With r²SCAN, we obtain for rhombohedral LiBF4 (R3) a density ρ of 1.86 g/cm³ and an E_coh per atom of 5.03 eV/atom. Measurements on LiBF4 (P3121) find a density of 1.967 g/cm³.

With r²SCAN+rVV10, we obtain for MgP2O4F4 (I-4) a density ρ of 1.92 g/cm³, an E_hull (compound itself excluded from the hull) of 28 meV/atom and an E_coh per atom of 4.96 eV/atom.

With r²SCAN, we obtain for cubic antiperovskite Rb3OBr a density ρ of 3.56 g/cm³, an E_hull (compound itself excluded from the hull) of 13 meV/atom and an E_coh per atom of 2.71 eV/atom.

With r²SCAN, we obtain for tetragonal YCo4B4 (P4_2/nmc) a density ρ of 7.06 g/cm³ and a DOS(EF) of 0.29 per eV per atom.

Calculations on monoclinic Cu2AlBS4 (Pc) with r²SCAN yield a density ρ of 3.76 g/cm³, an E_hull (compound itself excluded from the hull) of 13 meV/atom and an E_coh per atom of 4.37 eV/atom.

Calculations on cubic Ta3Os (Fm-3m) with GGA-PBE yield a density ρ of 17.96 g/cm³, an E_hull (compound itself excluded from the hull) of 63 meV/atom, an E_coh per atom of 8.47 eV/atom and a DOS(EF) of 0.44 per eV per atom.

Calculations on CoIrB2 (Pmc21) with r²SCAN yield a density ρ of 12.70 g/cm³, an E_hull (compound itself excluded from the hull) of 103 meV/atom, an E_coh per atom of 6.23 eV/atom and a DOS(EF) of 0.21 per eV per atom.

Calculations on rhombohedral HgHfSe2 (R-3m) with r²SCAN yield a density ρ of 7.87 g/cm³, an E_hull (compound itself excluded from the hull) of 30 meV/atom and an E_coh per atom of 4.11 eV/atom.

Calculations on tetragonal K2MgCrF6 (P4/mmm) with r²SCAN yield a density ρ of 3.29 g/cm³, an E_hull (compound itself excluded from the hull) of 51 meV/atom and an E_coh per atom of 4.43 eV/atom.

Calculations on rhombohedral Mg2NbNiB4 (R-3m) with r²SCAN yield a density ρ of 4.63 g/cm³, an E_coh per atom of 5.23 eV/atom and a DOS(EF) of 0.20 per eV per atom.

Calculations on hexagonal MgZr2Zn6 (P6/mmm) with GGA-PBE yield a density ρ of 6.38 g/cm³, an E_hull (compound itself excluded from the hull) of 17 meV/atom, an E_coh per atom of 2.52 eV/atom and a DOS(EF) of 0.58 per eV per atom.

With r²SCAN, we obtain for Chevrel-phase CuMo6S8 a density ρ of 5.52 g/cm³, an E_hull (compound itself excluded from the hull) of 41 meV/atom, an E_coh per atom of 4.83 eV/atom and a DOS(EF) of 0.56 per eV per atom.